First-principles data

Formula; Space group; System; Method; Remark; Result; lab value
Ni2Se4Si; Fd-3m; -; r2SCAN; -; Poisson's ratio (Hill average) 0.380; -
Au2V; P6/mmm; on the lattice of NbAu2; PBEsol; -; "Poisson's ratio (Hill average) 0.381; longitudinal speed of sound in a polycrystal 3.638 km/s; transverse speed of sound in a polycrystal 1.593 km/s; elastic Debye temperature 208.3 K"; -
GeMnRhTi; F-43m; -; BEEF-vdW; -; "Poisson's ratio (Hill average) 0.283; longitudinal speed of sound in a polycrystal 6.235 km/s; transverse speed of sound in a polycrystal 3.428 km/s; elastic Debye temperature 478.1 K"; -
CoGaNi2; P4/mmm; -; r2SCAN; -; Poisson's ratio (Hill average) 0.307; -
NiPd2Co; I4/mmm; -; r2SCAN; doubtful: it relaxed to a cell whose proportions differ from the given one's by over 8%; "Poisson's ratio (Hill average) 0.341; longitudinal speed of sound in a polycrystal 5.086 km/s; transverse speed of sound in a polycrystal 2.498 km/s; elastic Debye temperature 353.7 K"; -
Ti2Ag2CoCuAl2; P-4m2; -; PBEsol; -; "Poisson's ratio (Hill average) 0.387; longitudinal speed of sound in a polycrystal 5.254 km/s; transverse speed of sound in a polycrystal 2.259 km/s; elastic Debye temperature 312.4 K"; -
Cl6LiNb; R-3; -; PBEsol; doubtful; "Poisson's ratio (Hill average) 0.203; longitudinal speed of sound in a polycrystal 3.172 km/s; elastic Debye temperature 223.2 K"; -
C15 NbCo2; Fd-3m; -; r2SCAN; -; "Poisson's ratio (Hill average) 0.283; longitudinal speed of sound in a polycrystal 6.739 km/s; transverse speed of sound in a polycrystal 3.704 km/s; elastic Debye temperature 531.3 K"; Debye temperature = 495 K (MgCu2 type, calorimetric, extrapolated to 0 K)
CoPtPd2; Pmmm; -; PBEsol; -; "Poisson's ratio (Hill average) 0.330; longitudinal speed of sound in a polycrystal 4.958 km/s; transverse speed of sound in a polycrystal 2.501 km/s; elastic Debye temperature 347.6 K"; -
Na3VTe4; I-43m; -; HSE06; -; "Poisson's ratio (Hill average) 0.412; longitudinal speed of sound in a polycrystal 2.323 km/s; transverse speed of sound in a polycrystal 0.897 km/s; elastic Debye temperature 96.50 K"; -
K2ZrTaO6; Fm-3m; -; LDA; -; "Poisson's ratio (Hill average) 0.269; longitudinal speed of sound in a polycrystal 7.439 km/s; transverse speed of sound in a polycrystal 4.180 km/s; elastic Debye temperature 586.0 K"; -
NiP2; Pa-3; on the lattice of PtP2; PBEsol; -; "Poisson's ratio (Hill average) 0.106; longitudinal speed of sound in a polycrystal 6.183 km/s; transverse speed of sound in a polycrystal 4.106 km/s; elastic Debye temperature 537.6 K"; -
Cu4IrNb; F-43m; -; LDA; -; "Poisson's ratio (Hill average) 0.311; longitudinal speed of sound in a polycrystal 5.758 km/s; transverse speed of sound in a polycrystal 3.015 km/s; elastic Debye temperature 436.7 K"; -
BeCd3S4; P-43m; -; PBEsol; -; "Poisson's ratio (Hill average) 0.342; longitudinal speed of sound in a polycrystal 4.720 km/s; transverse speed of sound in a polycrystal 2.312 km/s; elastic Debye temperature 277.4 K"; -
GeLiNbRu; F-43m; on the lattice of LiNbRuSi; r2SCAN; -; "Poisson's ratio (Hill average) 0.307; longitudinal speed of sound in a polycrystal 6.303 km/s; transverse speed of sound in a polycrystal 3.324 km/s; elastic Debye temperature 463.0 K"; -
TaFe2B; Cmcm; -; PBEsol; -; "Poisson's ratio (Hill average) 0.256; longitudinal speed of sound in a polycrystal 6.354 km/s; transverse speed of sound in a polycrystal 3.637 km/s; elastic Debye temperature 546.3 K"; -
MoPd12; Im-3; -; r2SCAN; -; "Poisson's ratio (Hill average) 0.365; longitudinal speed of sound in a polycrystal 4.625 km/s; transverse speed of sound in a polycrystal 2.135 km/s; elastic Debye temperature 287.4 K"; -
A15 V3Pt; Pm-3n; -; HSE06; -; "Poisson's ratio (Hill average) 0.289; longitudinal speed of sound in a polycrystal 6.218 km/s; transverse speed of sound in a polycrystal 3.389 km/s; elastic Debye temperature 472.6 K"; -
S; Pm-3m; at 1.5 GPa; PBEsol; -; "Poisson's ratio (Hill average) 0.415; longitudinal speed of sound in a polycrystal 6.254 km/s; transverse speed of sound in a polycrystal 2.385 km/s; elastic Debye temperature 318.6 K"; "S (amorphous, glassy) at ambient pressure: Poisson's ratio = 0.379 (273 K); S (α, orthorhombic, Fddd) at ambient pressure: Debye temperature = 527 K (298 K)"
LiRuSiV; F-43m; on the lattice of LiTaRuSi; PBEsol; -; "Poisson's ratio (Hill average) 0.246; longitudinal speed of sound in a polycrystal 6.201 km/s; transverse speed of sound in a polycrystal 3.599 km/s; elastic Debye temperature 500.5 K"; -
PtS6Ti2; P-3m1; on the lattice of Hf2PtS6; r2SCAN+D3(BJ); -; Poisson's ratio (Hill average) 0.150; -
RbBaRhF6; F-43m; -; PBEsol; -; "Poisson's ratio (Hill average) 0.298; longitudinal speed of sound in a polycrystal 3.543 km/s; transverse speed of sound in a polycrystal 1.901 km/s; elastic Debye temperature 254.1 K"; -
Cr3Si-type Nb3Pt; -; -; PBEsol; -; "Poisson's ratio (Hill average) 0.325; longitudinal speed of sound in a polycrystal 5.429 km/s; transverse speed of sound in a polycrystal 2.767 km/s; elastic Debye temperature 360.1 K"; -
CGaTi3; Pm-3m; -; HSEsol+SOC; -; "Poisson's ratio (Hill average) 0.232; longitudinal speed of sound in a polycrystal 7.914 km/s; transverse speed of sound in a polycrystal 4.676 km/s; elastic Debye temperature 643.4 K"; -